Crystal; Space group; Case; Theory; Result
ordered Ge₀.₄Si₀.₆; Cm; -; GGA-PBEsol; lowest optical phonon at the zone centre (negative if imaginary) 76.93 cm⁻¹
CaScCu₂Al₂; P-3m1; -; HSE12; lowest optical phonon at the zone centre (negative if imaginary) 101.8 cm⁻¹
SrMg2F6; P-31m; -; vdW-DF-cx; lowest optical phonon at the zone centre (negative if imaginary) 91.10 cm⁻¹
Al2SiS; I-42d; -; PET-MAD-S 1.6 (machine-learned potential); "lowest optical phonon at the zone centre (negative if imaginary) 120.0 cm⁻¹; mean lattice thermal conductivity at 300 K 26.45 W/(m K); lattice thermal conductivity across the c axis at 300 K 26.90 W/(m K); lattice thermal conductivity along the c axis at 300 K 25.56 W/(m K); mean lattice thermal conductivity at 300 K with a single isotope of each element 26.68 W/(m K)"
Zn4InGaO7; P63/mmc; +2% uniaxial strain along [1-100]; r²SCAN; "lowest optical phonon at the zone centre (negative if imaginary) 24.57 cm⁻¹; mean electronic relative permittivity 4.166; long-wavelength refractive index (mean over directions) 2.041"
SrCaTi₂SnO₈; Cm; -; r²SCAN; lowest optical phonon at the zone centre (negative if imaginary) 33.70 cm⁻¹
Ta₆NiPt; Pm-3; -; GGA-PBEsol; lowest optical phonon at the zone centre (negative if imaginary) 94.44 cm⁻¹
KNaCu2Se2; P-3m1; -1% biaxial strain in the (0001) plane; r²SCAN; lowest optical phonon at the zone centre (negative if imaginary) 51.45 cm⁻¹